First-principles data

N on O's site in amorphous InGaZnO4 of low density (5.24 g/cm³) (at an O site originally bonded to Zn at 2.02 Å, Zn at 2.04 Å, In at 2.22 Å, In at 2.23 Å) was studied in HSE06 (relaxed in HSE06) (remark: a learned potential made the glass; not checked against measurements, and a related check on crystals missed; one site in one model), where its reaction energy of filling the O vacancy (negative if favourable) (from ½N2, charge 0 when empty and -1 when filled, Fermi level at the conduction band minimum) equals -0.33 eV and its reaction energy of filling the O vacancy (negative if favourable) (from ½N2, charge +2 when empty and -1 when filled, Fermi level at the conduction band minimum) equals -0.59 eV.